Formula	Symmetry	Case	Functional	Remark	Result
HfB2 (hafnium diboride)	P6/mmm, no. 191	substitutional Na impurity at the Hf site, Δμ_i ≤ 0 and vacancy E_f ≥ 0 as the only bounds on the rich limits, no limits from other compounds	r2SCAN meta-GGA	not checked against measurements; may not be converged with the cell's size	solution energy (Hf-rich, Na from bulk Na) 3.86 eV; solution energy (B-rich, Na from bulk Na) 0.65 eV
extra Sc atom in amorphous fluorosilicate glass (SiOF) with 7% F	-	q = +2, E_F = E_g/2 above the VBM, average of the lowest-energy sites of all cells	HSE06 on r²SCAN geometries	not checked against measurements; the glass is a bond-switching model	solution energy (against a free Sc atom) -3.99 eV
Ti2AlC	P63/mmc	Hf on Al's site	PBEsol on r²SCAN geometries	not checked against measurements	solution energy (against bulk Hf and bulk Al) 1.29 eV
PtAl2 (platinum dialuminide)	Fm-3m, no. 225	substitutional Sc impurity at the Al site, Δμ_i ≤ 0 and vacancy E_f ≥ 0 as the only bounds on the rich limits, no limits from other compounds	RPBE on r²SCAN geometries	not checked against measurements	solution energy (Pt-rich, Sc from bulk Sc) -1.35 eV; solution energy (Al-rich, Sc from bulk Sc) -0.03 eV